DFT results

## IrPtNiGa (P4/nmm)
LDA results
density of electronic states g(E) within roughly 0.2 eV on either side of the Fermi level: 1.165 states/eV per atom
DOS spin polarization near EF: -14.15 %
highest spin magnetic moment among all atomic sites: 0.377 Bohr magnetons

## Ti3Mo5 (P4/mmm)
HSE06 results
density of electronic states g(E) within roughly 0.2 eV on either side of the Fermi level: 0.896 states/eV per atom

## La₂TiZnTa₂O₂ (P4̄m2)
PBEsol results
density of electronic states g(E) within roughly 0.2 eV on either side of the Fermi level: 1.363 states/eV per atom

## NiAuIn (Imma), +1.6% [010] uniaxial strain
WC results
density of electronic states g(E) within roughly 0.2 eV on either side of the Fermi level: 0.460 states/eV per atom
strain energy: 0.850 meV per atom
uniaxial stress (tension positive): 1.108 GPa

## MgCu₄Sn (F4̄3m)
SCAN results
density of electronic states g(E) within roughly 0.2 eV on either side of the Fermi level: 0.137 states/eV per atom

## In₃GaAs₃Bi (P4/mmm)
r2SCAN results
density of electronic states g(E) within roughly 0.2 eV on either side of the Fermi level: 0.506 states/eV per atom

## Ta3Ru4Cu (Pmmm), -2% uniaxial strain along [001]
r2SCAN results
density of electronic states g(E) within roughly 0.2 eV on either side of the Fermi level: 0.301 states/eV per atom
strain energy: 4.750 meV per atom
uniaxial stress (tension positive): -4.617 GPa

## Zr₄FeAl₂O (P3̄m1), at the lattice parameters of Ti₄FeAl₂O
r2SCAN results
density of electronic states g(E) within roughly 0.2 eV on either side of the Fermi level: 0.662 states/eV per atom